At the MACE-MPA-0 (machine-learned potential) level, tetragonal Li2PdI6 (#139) (at a pressure of 1.5 GPa) shows an atomic volume of 33.6 Å3/atom.